Simulation summary

m-hafnia, interstitial fluorine next to interstitial hydrogen, charge 0, atom: Hf with 7 O at 2.05 to 2.35 Å and 1 F at 2.31 Å, 2.3 Å from the defect by DFT (r2SCAN) → ground-state Bader charge of Hf 2.67 e, Bader charge difference Δq of Hf (defective minus pristine crystal) 0.02 e